HfSnS3Se [Cm], sheet, 1 layer by PBE+D3(BJ) (remark: doubtful) => IP 6.24 eV
K2CdSiSe4 [No. 82], (100) face, 11.3-Å-thick slab by LDA => IP 5.34 eV
SnGe5S3Se3, sheet by PBE (remark: doubtful) => IP 4.88 eV
MoSeTe [P-3m1], sheet, 3 layers by PBE (remark: doubtful) => IP 4.20 eV
SiGe [Pmma], (100) surface, 7.9 Å film, hydrogen-capped by vdW-DF-cx => IP 4.65 eV
wurtzite AlAs [P63mc], (10-10) surface, 10.4 Å film by HSE06 => IP 5.80 eV; vs experiment: AlAs (F-43m): ionisation energy = 6 eV
rocksalt calcium monotelluride, (110) face, 11.1-Å-thick slab by PBEsol => IP 4.20 eV
InSe [R3m], sheet, 3 layers by rev-vdW-DF2 => IP 5.62 eV
alpha-gallia, (0001) face, 4.5-Å-thick slab by PBE0@PBE => IP 7.81 eV
GaS, neutral S-on-Ga antisite in a sheet, 36-atom cell by r²SCAN+rVV10 (remark: doubtful) => IP 6.25 eV
AuAlS3 [No. 9], (010) face, 5.6-Å-thick slab by PBEsol => IP 6.19 eV
Al2CTe [No. 160], (11-20) face, 9.2-Å-thick slab by PBEsol => IP 4.49 eV
layered hexagonal AlN [P63/mmc], (10-10) surface, 11.4 Å film by MS2 => IP 4.72 eV; vs experiment: AlN (P63mc): ionisation energy = 9.5 eV (air-exposed epitaxial film, unchanged after sputter and anneal, synchrotron ARUPS)
GeSb2Te4 [R3m], sheet, 1 layer by LDA (remark: doubtful) => IP 5.36 eV
GeS2 [P3221], (10-11) surface, 8.0 Å film by PBEsol => IP 6.28 eV
NbWReS6, neutral vacancy on the S sublattice (next to 2 Nb and 1 W) in a sheet, cell size N_atoms = 27 by HSE06@PBE => IP 5.79 eV
Ga3SeS2 [No. 12], 2D sheet, N = 2 layers by r²SCAN+rVV10 => IP 6.02 eV
zabuyelite (dilithium carbonate) [No. 15], (001) face, 11.2-Å-thick slab by PBE0@PBE => IP 7.97 eV
ZrPt3SeS7, 2D sheet by r2SCAN (remark: doubtful) => IP 6.48 eV
rhombohedral lanthanum gallium oxide [No. 167], (11-20) face, 11.2-Å-thick slab by RPBE => IP 5.84 eV
Ga5As4Sb [No. 160], (11-20) face, 4.1-Å-thick slab by PBE => IP 5.13 eV
aluminium antimonide [No. 216], (110) face, 13.2-Å-thick slab by LDA => IP 5.00 eV; vs experiment: ionisation energy = 5.22 eV (single crystal, (110) face, 2e+17 carriers per cm³, 300 K, p-type, photoemission threshold)
SnGe3Se4, 2D sheet by revPBE (remark: doubtful: it relaxed to a cell whose proportions differ from the given one's by over 8%) => IP 4.94 eV
InB3P2Sb2 [No. 160], (11-20) face, 3.7-Å-thick slab by PBE+D3(BJ) => IP 4.89 eV
MoWSe4 [No. 12], 2D sheet, N = 2 layers by PBE => IP 5.00 eV
Y2ScGaN4 [No. 160], (11-20) face, 4.9-Å-thick slab by PBE => IP 3.27 eV
trisodium bismuthide, thin film exposing the (10-10) face, ~9 Å thick, outermost Na replaced by Li by LDA => IP 3.25 eV
SiGe3H, 2D sheet, H → F in the outermost H layer by PBEsol => IP 7.06 eV
FePTe3, sheet by RPBE => IP 4.63 eV
CdZnTe2 [No. 122], (110) face, 11.1-Å-thick slab by r2SCAN => IP 5.43 eV
BiSb3Te6 [No. 6], 2D sheet, 1-layer slab by r²SCAN+rVV10 => IP 5.17 eV
rocksalt silver(I) chloride, (001) face, 10.9-Å-thick slab by LDA => IP 5.85 eV; vs experiment: AgCl (Fm-3m): ionisation energy = 6 eV (photoemission threshold)